Simulation summary

When the reaction O-H* + Ru(EtCp)2 → O-Ru(EtCp)* + EtCpH (Ru(EtCp)2 = bis(ethylcyclopentadienyl)ruthenium) at a full inhibitor layer of pyridine (bound by pyridine → C5H4N* + H*; 2.0 per nm²) on amorphous MoO3 with 4.1 OH/nm² (model of the native oxide on Mo) (surface cell area 1.46 nm², p = 10 Pa) is calculated with transition-state theory on r2SCAN+rVV10 (remark: not checked against measurements; a higher saddle may lie on the way; no saddle was found; one patch of a glass that a learned potential made; the products lie above the transition state; with estimated vibrations), the log10 γ (γ = reaction probability per collision) at 250 °C is -12.1.
We ran transition-state theory on rev-vdW-DF2//r2SCAN+rVV10 on the reaction [C4H9S]* + GaMe3 → Me* + [C4H9S]GaMe2 (GaMe3 = trimethylgallium) at a full inhibitor layer of butanethiol (bound by BuSH → C4H9S* + ½ H2; 5.6 per nm²) on pristine TiN(100) (surface cell area 1.78 nm², p = 10 Pa) (remark: not checked against measurements; from a constrained structure, not a true saddle; the products lie above the transition state; the reference layer relaxed to a lower form; the top may be a constrained point on the way into the layer; with estimated vibrations) and found that its log10 γ (γ = reaction probability per collision) at 250 °C is -23.4.